Relaxed structures from a DFT study of the aqueous cleavage of the Si-Si bond of SiH3-SiH3 (a cluster model of silicon) by HF2⁻; no further explicit waters

They can include metastable forms and fragments. Learned potentials proposed many of the starting structures.

The reactants' complex (2 F, 7 H and 2 Si atoms, charge -1, singlet), relaxed in B3LYP-D4 in a continuum of water:
11
pbc="F F F"
Si -0.803 1.263 -0.778
Si -0.73 -0.195 1.059
F 2.488 -2.438 -0.004
F 1.698 -0.442 -0.782
H -0.837 0.523 -2.066
H 0.345 2.204 -0.782
H -2.043 2.09 -0.72
H -0.716 -1.617 0.63
H -1.943 -0.007 1.907
H 0.45 0.067 1.922
H 2.092 -1.448 -0.387

The products' complex (2 F, 7 H and 2 Si atoms, charge -1, singlet), relaxed in B3LYP-D4 in a continuum of water:
11
pbc="F F F"
Si 1.52 0.401 -0.932
Si -1.82 -0.481 1.116
F 2.577 0.172 0.477
F 0.465 0.627 -2.342
H 1.046 1.697 -0.367
H 0.804 -0.864 -0.6
H 2.711 0.369 -1.829
H -0.657 -0.06 1.934
H -1.946 0.402 -0.069
H -3.055 -0.377 1.934
H -1.644 -1.887 0.679

An intermediate (2 F, 7 H and 2 Si atoms, charge -1, singlet), relaxed in B3LYP-D4 in a continuum of water:
11
pbc="F F F"
Si 0.205 0.592 0.641
Si 0.333 0.273 -1.68
F 1.012 2.159 0.661
F -1.281 -2.167 2.229
H -0.548 -0.884 0.564
H 1.229 -0.014 1.54
H -1.034 1.152 1.251
H -1.038 0.087 -2.241
H 0.981 1.354 -2.481
H 1.08 -0.985 -1.975
H -0.939 -1.569 1.491
